Calculated properties

crystal, space group, case, method, result
hexagonal Zr₂OS, No. 194, -, PBEsol, lowest zone-center optical phonon frequency (negative if imaginary) 97.29 1/cm; basal-plane resistivity due to electron-phonon scattering at room temperature 90.73 μΩ cm; c-axis resistivity due to electron-phonon scattering at room temperature 45.83 μΩ cm; electron-phonon coupling constant λ 0.619; average distance an electron travels between collisions at room temperature 3.553 nm
trigonal Al₂Cd₂Se₃Te₂, No. 164, constrained to the Mg₂Al₂Se₃Te₂ lattice, rVV10, computed energy band gap 0.80 eV
MgAl2HfN4, P2/m, -, PET-OMAD-S (machine-learned potential), heat of formation -1.42 eV atom⁻¹
Na4ZnP2, R-3m, -, r2SCAN, effective mass of electrons 0.23 mₑ